Formula; Case; Method; Remark; ⁷¹Ga NMR quadrupolar coupling parameter C_Q [MHz]; Asymmetry parameter of the nuclear quadrupole interaction
a-InGaZnO4 (low density, 5.24 g/cc); Ga atom (bonded to 4 O at 1.82 to 1.90 Å), defect-free, quenched sample 1; r2SCAN meta-GGA; "such values missed their lab check; a learned potential made the glass; the sign means little, as η is near 1"; -10.8; 0.99